Computed values

Calculations on interstitial Mo in alpha-Al2O3 [R-3c] (in the growth that favours it most, with chemical potentials relative to the elements of 0 eV for Mo) with r²SCAN with HSE06 band edges (remark: a lower state may be missing; not checked against measurements) yield a formation energy with Fermi level at valence band top (charge +1) of 5.85 eV, a formation energy with Fermi level at valence band top (charge 0) of 11.93 eV, a formation energy with Fermi level at valence band top (charge -1) of 20.10 eV, a formation energy with Fermi level at valence band top (charge -2) of 28.38 eV, a formation energy with Fermi level at valence band top (charge -3) of 35.60 eV and a formation energy with Fermi level at valence band top (charge -4) of 43.45 eV.
Calculations on an adlayer of SiH on the Si termination of NiSi$_2$(111) (cell cross-section 1.15 nm^2) with r²SCAN+rVV10//rev-vdW-DF2 (remark: not checked against measurements; the surface itself rearranges; at best metastable in rev-vdW-DF2) yield a mean formation energy per adsorbate (12.2 per nm², against SiH4(g) and H2(g)) of 0.05 eV.